Crystal & Space group & System & experimental value & Functional & Remark & ΔHf [eV/atom] \\
\hline
triclinic YSO & P1 & - & - & SevenNet-0 (machine-learned potential) & - & -2.41 \\
Hg2SSe & R3m & R3m order with 38% unlike pairs & - & PBEsol+D3 & doubtful: it includes the strain energy of another functional's geometry & -0.29 \\
triclinic C14H4Te12 & P-1 & - & - & rVV10 & - & 0.62 \\
trigonal ordered HfSSe0.75Te0.25 & P3m1 & - & - & r²SCAN+rVV10 & doubtful: it includes the strain energy of another functional's geometry & -1.63 \\
CsNO2 & P3121 & - & CsNO2 (cubic, Pm-3m): formation enthalpy -369.4 kJ/mol (298 K) & LDA & - & -1.24 \\
Ca5Ag4Al & P4/mmm & - & - & LDA & doubtful: it includes the strain energy of another functional's geometry & -0.27 \\
hexagonal WTe2 & P6_3mc & - & WTe2 (Pmn21): formation enthalpy -38 kJ/mol (single crystal, 298.15 K, fluorine combustion calorimetry) & SevenNet-l3i5 (machine-learned potential) & doubtful: it includes the strain energy of another functional's geometry & -0.03 \\
trigonal V2Ta3CN4 & P3m1 & - & - & BEEF-vdW & - & -0.87 \\